First-principles data

wurtzite AlP (P6₃mc) by r²SCAN+D4 → wavenumber of the lowest-lying optical phonon at the Brillouin zone centre (negative if imaginary) 111.5 cm⁻¹
1T-PtSe₂, (0001)-plane biaxial strain: +1.6% by optB88-vdW (remark: doubtful: it relaxed to a cell whose proportions differ from the given one's by over 8%) → wavenumber of the lowest-lying optical phonon at the Brillouin zone centre (negative if imaginary) 156.2 cm⁻¹